1. FeSn₂ in I4/mcm, no. 140: r2SCAN shear modulus of elasticity 61 GPa, tensile modulus 147 GPa
2. (1 3 1) Zr₅TaC₆ surface in C2/m, no. 12: r2SCAN workfunction 3.67 eV
3. C49 HfSi2 in Cmcm: r2SCAN E_form of the lowest-energy stoichiometric antisite pair 3.56 eV
4. Ca4Mg3H14 in P-62m: r2SCAN calculated smallest direct gap 3.79 eV
5. Cd4Te3Se in I-42m: HSE06 calculated bandgap energy 1.48 eV
6. (1 0 0) BaAl₄Se₇ surface in Pmn2₁, no. 31: r2SCAN surface energy 0.48 J/m^2
7. V12Al3C8 in P63/mcm: PBEsol atomic volume 10.6 A^3/atom
8. beta-ZnB₄O₇: HSE06 atomic volume 7.5 A^3/atom
9. HfTiRh2 in P4/mmm, (102) surface: RPBE RPBE-calculated adsorption energy E_ads for CO -1.648 eV
10. CuScS₂ in P3m1, no. 156, neutral vacancy on the S sublattice: r2SCAN change in net spin moment caused by a single vacancy 0.00 Bohr magnetons
11. (0 1 1) Ba₂MgCu₂ surface in Immm, no. 71: r2SCAN (remark: on (011), with the saddle 2.07 eV below the gas) r2SCAN activation energy for CO₂ dissociation from the gas phase 0.00 eV
12. (0 1 0) CaInBr₃ surface in Cmcm, no. 63: r2SCAN+rVV10 surface energy 0.20 J/m^2
13. Na₈Al₆Si₆O₂₅ in R3, no. 146: r2SCAN bulk modulus 40 GPa
14. MgTiN₂ in Cm, no. 8: r2SCAN mass density 4.25 g/cm^3, cohesive energy (E_coh) 5.56 eV atom⁻¹
15. SrAgAsO4 in Cmcm: HSE06 formation energy -1.71 eV atom⁻¹
16. (2 0 1) Ir₃Si₄ surface in Pnma, no. 62: r2SCAN surface energy 1.84 J/m^2